Computed values

compound & case & method & remark & result \\
\hline
solid Ba(C17H29)2(thf) (C17H29 has SMILES CC(C)(C)c1cc(C(C)(C)C)[c-](C(C)(C)C)c1) & P21/c molecular crystal with 4 formula units in the primitive unit cell & PBE0-D4//rev-vdW-DF2 & the same calculation in rev-vdW-DF2 missed its lab check on differences between like compounds & ΔE$_{sub}$ (static, no vibrations) 144.6 kJ mol⁻¹; molar enthalpy of sublimation at T = 298 K, taken as the electronic sublimation energy minus 2RT 139.6 kJ mol⁻¹; van der Waals (D4) contribution to the static-lattice sublimation energy 168.7 kJ mol⁻¹ \\
amorphous Ga-Zn oxide (Ga:Zn = 1:2) & O atom (bonded to 1 Ga and 3 Zn; 2.75 Å from the defect) at an O vacancy holding two H (charge 0; as two H on metals; the missing O was bonded to 2 Ga and 1 Zn; nearest metals Zn at 1.7 Å, Ga at 2.3 Å, Ga at 2.3 Å, Zn at 3.4 Å and Ga at 3.4 Å) & LAK on r2SCAN geometries & such values missed their lab check; a learned potential made the glass & ¹⁷O quadrupole coupling C_Q (eQV_zz/h) 2.99 MHz \\
β-Si3N4(0001) with 6.0 NH2 and 6.0 NH per nm² & O atom (in a molecule with no bond to the surface; bonded to C; accepting an H bond from N, accepting an H bond from O) of intact adsorbed 2,2,6,6-tetramethyl-3,5-heptanedione (enol), coverage 0.67 per nm² & r2SCAN ΔSCF on r2SCAN+rVV10 geometries & not checked against measurements; less sure, as electrons probably drifted into a level that the hole pulls down & core-level O 1s binding-energy shift (relative to O bonded to C in gaseous Hthd) -0.67 eV; final-state (screening) part of the O 1s shift (relative to O bonded to C in gaseous Hthd) -0.80 eV \\
amorphous InGaZnO_x (In/Ga/Zn molar ratio 3/2/1) & O atom (neighbours Ga at 1.85 Å (which has 4 O), Zn at 1.95 Å (4 O), In at 2.14 Å (6 O); 2.57 Å from the defect) at interstitial H (charge -1; as H on metal; nearest metals In at 1.8 Å, Ga at 2.0 Å, Zn at 2.0 Å, Ga at 2.8 Å and Ga at 3.1 Å) & LAK ΔSCF on r2SCAN geometries & not checked against measurements; a learned potential made the glass; usually not the lowest form at this charge; without the cell's charged background, about 0.2 eV higher per unit of positive charge & E$_B$(O 1s) − ⟨E$_B$(O 1s, defect-free film)⟩ -0.37 eV \\
Ti:Hf$_{0.25}$Zr$_{0.75}$O$_2$ in the antipolar Pbca phase, 3.12 cation% Ti & zero stress, one Zr$_{24}$Hf$_7$TiO$_{64}$ special quasirandom structure (SQS) & r2SCAN+rVV10 & not checked against measurements & smallest pseudocubic lattice constant 5.013 Å; length of the middle pseudocubic axis 5.068 Å; longest pseudocubic axis 5.242 Å \\
complex of one oxygen vacancy and added NH near the boundary between an amorphous SiO$_2$ film and the underlying amorphous InGaZnO$_4$ (atomistic model 2) & in the amorphous InGaZnO$_4$, 0.5 Å away from interface 1 & HSE06 & one site in one model; one charge is only metastable; the passivant doesn't stay bonded at the defect; includes a wider rearrangement of the stack; an unsure charge correction; this method missed its lab check & Fermi level above the amorphous InGaZnO$_4$ VBM at which charge states +5 and +4 have equal formation energy 4.10 eV \\
W/Pt(111) (single adatom, 1.5% biaxial compression) & - & r2SCAN+rVV10 & the program warned about an electronic state & nearest-neighbor Pt distance at the lowest-energy site 2.32 Å; height h at the preferred adsorption site, above the top atom of the clean surface 1.65 Å; net atomic charge from Bader analysis at the most stable site 1.09 e; unsigned Hirshfeld spin moment of the adatom in its ground-state adsorption site 0.00 Bohr magnetons \\
GaAlAs2 (P-4m2) with Mg on 6.25% of the Al sites (6.8×10²⁰ cm⁻³) & ordered alloy, periodic array of neutral dopants, at the undoped r2SCAN lattice, no spin-orbit coupling & r2SCAN & not checked against measurements & Fermi energy measured down from the top of the valence band in the dopant-free host with as many holes and a uniform neutralizing background 0.185 eV \\